First-principles data

KNdPdO3 (space group C2/m) was studied in DD-r2SCANH (remark: 4f levels left out), where its excess of the smallest direct bandgap over the fundamental bandgap at the DD-r2SCANH level equals 0.26 eV.
ZrPtGa (space group Pnma) was studied in DFT (r2SCAN), where its mass density equals 11.20 g/cm3, its E_hull (compound itself excluded from the hull) equals 42 meV per atom, its cohesive energy equals 5.78 eV per atom and its density of states at the Fermi level equals 0.52 per eV per atom.
Within DFT (r2SCAN), a neutral O vacancy in hollandite RbV4O8 is found to have a net moment change per monovacancy (ΔM_vac) of 2 Bohr magnetons.
Within r2SCAN+rVV10, Ni6Sn2B (space group Fm-3m) is found to have a mass density of 9.36 g/cm3, an E_hull (compound itself excluded from the hull) of 48 meV per atom, a cohesive energy of 4.96 eV per atom and a density of states at the Fermi level of 0.58 per eV per atom.